DFT results

Task: estimate the PBEsol on r2SCAN geometries result for the recoil ejection of N from the surface of bare cubic TaN(100) (momentum imparted along the outward normal to the topmost atom, N, held to the surface by 5 N-Ta bonds, 0.77 nm² surface cell at 0 K) (remark: not checked against measurements).
Answer: energy required to fully detach neutral N without re-optimisation of any atomic positions 8.16 eV